According to r²SCAN, AuPd2Ti3BN2 (#164) has a volume of 11.9 Å³ per atom. In the lab, VO5S (P4/n) shows a density of 3.36 g/cm³ (α, powder, X-ray density). At the r2SCAN+rVV10 level, α-VO5S (#85) shows a density of 3.62 g/cm³, an energy above competing phases of 11 meV/atom and a cohesive energy of 5.14 eV/atom.